Simulation summary

hcp Cd (P63/mmc) by r²SCANh => C33 49.2 GPa, C44 25.3 GPa, C66 43.3 GPa [measured: C33 = 50.9 GPa (hexagonal, single crystal, 298 K), C44 = 18.5 GPa (hexagonal, single crystal, 293 K, ultrasonic), C66 = 36.5 GPa (hexagonal, single crystal)]